Calculated properties

Compound & Space group & Method & E$_{form}$ [eV/atom] \\
\hline
BaPtP & P$\bar{6}$m2, no. 187 & r²SCAN & -1.19 \\